InVO4 (Cmcm) by rev-vdW-DF2 -> calculated minimum vertical band gap 3.259 eV
In5AlAs4Sb2 (Pmm2), +1.8% shear strain between [010] and [100] by HSE06 -> calculated minimum vertical band gap 0.256 eV
SiC (P3m1), +2% biaxial strain in the (11-20) plane by optB88-vdW -> calculated minimum vertical band gap 2.895 eV; vs expt.: unstrained SiC (3C, F-43m): smallest direct gap = 6.0 eV (298 K)
Pb7Se3Te4 (R-3m, no. 166), R-3m site ordering, fraction of unlike pairs = 14% by HSE06 -> calculated minimum vertical band gap 0.856 eV